Crystal & Functional & Remark & Work of separation [J/m²] \\
\hline
Ag(100) (Fm3̄m) on a BeAl₂O₄(010) (Pnma) substrate & r2SCAN+rVV10 & this method failed a lab check: work of separation & 0.797 \\